PET-MAD-S 1.6 (machine-learned potential) predicts that trigonal Bi2 Cs3 K2 Rb1 [P3m1] has a bulk modulus B of 9 GPa.
r²SCAN gives tetragonal In3 Ti2 [P4/m] a bulk modulus B of 96 GPa.
SevenNet-l3i5 (machine-learned potential) gives monoclinic B1 In2 N1 P2 [Cm] a bulk modulus B of 87 GPa.
HSE12 predicts that Y2AuPt3 [P4mm] has a bulk modulus B of 123 GPa.
r²SCAN predicts that orthorhombic B3 W2 [Cmcm] has a bulk modulus B of 346 GPa.
MACE-MPA-0 (machine-learned potential) predicts that cubic Al1 Pt1 W6 [Pm$\bar{3}$] has a bulk modulus B of 326 GPa.
SevenNet-0 (machine-learned potential) predicts that tetragonal Ba1 Ca2 F1 O4 Sc1 [I4/mcm] has a bulk modulus B of 82 GPa.
PET-OMAD-S (machine-learned potential) gives cubic Ag2 Al1 Y1 [Fm$\bar{3}$m] a bulk modulus B of 87 GPa.
PET-MAD-S 1.6 (machine-learned potential) gives tetragonal Li2 Mg1 Pb1 S4 [I$\bar{4}$] a bulk modulus B of 37 GPa.
MACE-MPA-0 (machine-learned potential) predicts that monoclinic Al5 Pt2 Ti1 [P2/m] has a bulk modulus B of 138 GPa.
PET-OMat-S (machine-learned potential) gives trigonal Al5 In1 P3 Sb3 [P3m1] a bulk modulus B of 56 GPa.
PET-OMAD-S (machine-learned potential) gives monoclinic Mo2 Nb1 S8 V1 [P2/m] a bulk modulus B of 92 GPa.
PET-OMat-S (machine-learned potential) predicts that Ti2RuNi2Ga5 [P4/mmm] has a bulk modulus B of 135 GPa.
GGA-PBEsol predicts that tetragonal Mg4 Mn1 Se4 Te1 [I$\bar{4}$] has a bulk modulus B of 46 GPa.
MACE-MPA-0 (machine-learned potential) gives trigonal As1 Ba1 O6 Rh1 [P$\bar{3}$1c] a bulk modulus B of 100 GPa.
GGA-PBEsol predicts that Nb2WMoO8 [Cmmm] (remark: doubtful) has a bulk modulus B of 266 GPa.